Computed values

Crystal, System, Theory, Remark, Transition level above valence band of 4H-SiC (+2/+1) [eV]
O vacancy with added H and F near the interface of nitrided SiO2 on the polar faces of 4H-SiC, "0.9 Å from interface 1 on the nitrided amorphous SiO2 side, Si face (0001) of 4H-SiC", r2SCAN, one site in one model; a metastable level in HSE06; the same calculation in HSE06 missed its lab check, 1.11